Formula & Space group & Method & Volume per atom [Å³ per atom] \\
\hline
Rb2NbI2Cl4 & Fmmm & r²SCAN+rVV10 & 32.7 \\
TiPtCu$_{2}$ & #11 & r2SCAN meta-GGA & 13.6 \\
Er$_{3}$FeSi$_{3}$ & #12 & r2SCAN meta-GGA & 19.3 \\
Sr2Ag2Au4Al & I4/mmm & r2SCAN meta-GGA & 22.4 \\
Ba$_{2}$TaAs$_{3}$ & #64 & r²SCAN+rVV10 & 32.2 \\
Mg$_{14}$ZnVO$_{16}$ & #47 & r²SCAN+U & 9.4 \\
BaNi$_{2}$In & #194 & r2SCAN meta-GGA & 23.3 \\
TbDyAg$_{2}$Te$_{4}$ & #35 & r²SCAN+rVV10 & 29.2 \\